Calculated properties

According to HSE06//r²SCAN+rVV10, the removal of one surface atom as SiH(g) on Si(111), with one H on each top Si atom, after adsorbing 1.7 H per nm² (1.15 nm² cell) (remark: not checked against measurements; a rebuilt layer, which a real surface needn't reach; an upper bound) has an E_removal (easiest site found, any ligands from the surface) of 6.95 eV. According to rev-vdW-DF2//r²SCAN+rVV10, the removal of one surface atom as NH3(g) on NH2/NH3-terminated AlN(0001) (3:1, one ligand on every top Al) after HF adsorption at 8.0 nm⁻² (1.00 nm² supercell) (remark: not checked against measurements; an upper bound; the polar slab has an unscreened field) has an E_removal (easiest site found, any ligands from the surface) of 0.50 eV. At the rev-vdW-DF2//r²SCAN+rVV10 level, the removal of one surface atom as CuCl(g) on Cl-covered Cu(100) at a coverage of 11.8 Cl atoms/nm², starting from the clean surface (1.01 nm² supercell) (remark: not checked against measurements; a rebuilt layer, which a real surface needn't reach; an upper bound) shows an E_removal (easiest site found, any ligands from the surface) of 2.63 eV. According to r²SCAN+rVV10, the removal of one surface atom as H2O(g) on initially bare ZrO2(-111) (monoclinic phase) + 3.0 HF/nm² adsorbed (1.33 nm² supercell) (remark: not checked against measurements; a rebuilt layer, which a real surface needn't reach; an upper bound) has an E_removal (easiest site found, any ligands from the surface) of 1.27 eV. At the RPBE//r²SCAN+rVV10 level, the removal of one surface atom as SiCl4(g) on α-quartz SiO2(0001) with 9.7 nm⁻² geminal silanols, after Cl substitution of 3.5 nm⁻² OH (1.44 nm² supercell) (remark: not checked against measurements; an upper bound) shows an E_removal (easiest site found, any ligands from the surface) of 5.58 eV. At the RPBE//r²SCAN+rVV10 level, the removal of one surface atom as H2O(g) on initially clean rutile TiO2(110) with 1.7 adsorbed HBr molecules per nm² (1.15 nm² supercell) (remark: not checked against measurements; an upper bound; sensitive to the slab's thickness) shows an E_removal (easiest site found, any ligands from the surface) of 2.21 eV. At the r²SCAN+rVV10 level, the removal of one surface atom as AlCl(g) on initially bare Al(111), after adsorbing 3.6 Cl per nm² (0.83 nm² cell) (remark: not checked against measurements; a rebuilt layer, which a real surface needn't reach; an upper bound) shows an E_removal (easiest site found, any ligands from the surface) of 2.06 eV. At the rev-vdW-DF2//r²SCAN+rVV10 level, the removal of one surface atom as GeBr(g) on initially bare Si0.5Ge0.5(100), with buckled dimers (p(2×2)), after adsorbing 9.8 Br per nm² (1.23 nm² cell) (remark: not checked against measurements; a rebuilt layer, which a real surface needn't reach; an upper bound; one random arrangement of the alloy) shows an E_removal (easiest site found, any ligands from the surface) of 3.55 eV. At the RPBE//r²SCAN+rVV10 level, the removal of one surface atom as Ir(g) on initially bare Ir(111), after adsorbing 3.9 S per nm² (0.76 nm² cell) (remark: not checked against measurements; an upper bound) shows an E_removal (easiest site found, any ligands from the surface) of 8.03 eV. According to r²SCAN+rVV10, the removal of one surface atom as ZnF2(g) on rearranged form of fluorinated wurtzite ZnO(10-10), with F, after adsorbing 3.0 HF per nm² (1.34 nm² cell) (remark: not checked against measurements; a rebuilt layer, which a real surface needn't reach; an upper bound) has an E_removal (easiest site found, any ligands from the surface) of 3.54 eV. At the RPBE//r²SCAN+rVV10 level, the removal of one surface atom as RuCl3(g) on initially clean RuO2(110) with 7.7 nm⁻² of O replaced, each by 2 Cl (1.18 nm² supercell) (remark: not checked against measurements; a rebuilt layer, which a real surface needn't reach; an upper bound; its electronic state is in doubt) shows an E_removal (easiest site found, any ligands from the surface) of 1.85 eV. At the rev-vdW-DF2//r²SCAN+rVV10 level, the removal of one surface atom as Ni(g) on initially bare NiSi(010) surface (Pnma, shortest axis b) at an adsorbed Cl coverage of 14.2 nm⁻² (1.13 nm² supercell) (remark: not checked against measurements; a rebuilt layer, which a real surface needn't reach; an upper bound; the starting surface has a lower form) shows an E_removal (easiest site found, any ligands from the surface) of 5.32 eV. According to rev-vdW-DF2//r²SCAN+rVV10, the removal of one surface atom as PtO2(g) on initially bare Pt(111), after adsorbing 11.2 O per nm² (0.80 nm² cell) (remark: not checked against measurements; a rebuilt layer, which a real surface needn't reach; an upper bound) has an E_removal (easiest site found, any ligands from the surface) of 2.94 eV. According to r²SCAN+rVV10, the removal of one surface atom as InBr3(g) on surface formed by adsorbing HBr on bare InP(110) at an areal density of 4.1 nm⁻² (1.47 nm² supercell) (remark: not checked against measurements; an upper bound) has an E_removal (easiest site found, any ligands from the surface) of 4.40 eV. At the rev-vdW-DF2//r²SCAN+rVV10 level, the removal of one surface atom as NO(g) on initially bare cubic TaN(100), after replacing 10.4 N per nm² by O (0.77 nm² supercell) (remark: not checked against measurements; a rebuilt layer, which a real surface needn't reach; an upper bound; r2SCAN+rVV10's magnetism here may be an artefact; the starting surface has a lower form) shows an E_removal (easiest site found, any ligands from the surface) of 9.13 eV. According to r²SCAN+rVV10, the removal of one surface atom as SiCl4(g) on Cl-substituted β-Si3N4(0001) (rearranged, initially clean, 1.3 N replaced per nm², 3 Cl per replaced N) (1.50 nm² supercell) (remark: not checked against measurements; a rebuilt layer, which a real surface needn't reach; an upper bound) has an E_removal (easiest site found, any ligands from the surface) of 10.06 eV. At the RPBE//r²SCAN+rVV10 level, the removal of one surface atom as AlF3(g) on rearranged form of amorphous Al2O3 with OH, after replacing 5.4 OH per nm² by F (1.11 nm² cell) (remark: not checked against measurements; a rebuilt layer, which a real surface needn't reach; an upper bound; one patch of a glass that a learned potential made) shows an E_removal (easiest site found, any ligands from the surface) of 1.89 eV. At the RPBE//r²SCAN+rVV10 level, the removal of one surface atom as TiCl4(g) on rearranged form of bare C54-TiSi2(001), after adsorbing 7.7 Cl per nm² (1.57 nm² supercell) (remark: not checked against measurements; a rebuilt layer, which a real surface needn't reach; an upper bound) shows an E_removal (easiest site found, any ligands from the surface) of -1.36 eV. At the r²SCAN+rVV10 level, the removal of one surface atom as AlBr3(g) on initially unpassivated RuAl(110) with bromine adsorbed to an areal density of 4.0 atoms/nm² (1.00 nm² supercell) (remark: not checked against measurements; an upper bound; r2SCAN+rVV10's magnetism here may be an artefact) shows an E_removal (easiest site found, any ligands from the surface) of 5.72 eV. According to r²SCAN+rVV10, the removal of one surface atom as MoCl5(g) on initially bare Mo(100), after adsorbing 15.2 Cl per nm² (0.79 nm² cell) (remark: not checked against measurements; a rebuilt layer, which a real surface needn't reach; an upper bound; r2SCAN+rVV10's magnetism here may be an artefact) has an E_removal (easiest site found, any ligands from the surface) of 1.69 eV. According to HSE06//r²SCAN+rVV10, the removal of one surface atom as HfCl4(g) on initially unmodified, bare monoclinic HfO2(-111) in which 3.1 O per square nanometre have each given way to 2 Cl (1.31 nm² supercell) (remark: not checked against measurements; an upper bound) has an E_removal (easiest site found, any ligands from the surface) of 4.30 eV. At the rev-vdW-DF2//r²SCAN+rVV10 level, the removal of one surface atom as InF3(g) on initially clean a-InGaZnO4 after O → 2 F exchange at 6.0 O sites per nm² (1.16 nm² supercell) (remark: not checked against measurements; an upper bound; one patch of a glass that a learned potential made) shows an E_removal (easiest site found, any ligands from the surface) of 4.68 eV. According to RPBE//r²SCAN+rVV10, the removal of one surface atom as Ag(g) on initially bare Ag(111), after adsorbing 13.9 Cl per nm² (0.86 nm² cell) (remark: not checked against measurements; a rebuilt layer, which a real surface needn't reach; an upper bound) has an E_removal (easiest site found, any ligands from the surface) of 2.23 eV. At the RPBE//r²SCAN+rVV10 level, the removal of one surface atom as SO2(g) on O-substituted monolayer MoS2 (8.6 S replaced per nm², 2 O per replaced S) (1.40 nm² supercell) (remark: not checked against measurements; a rebuilt layer, which a real surface needn't reach; an upper bound) shows an E_removal (easiest site found, any ligands from the surface) of -0.84 eV.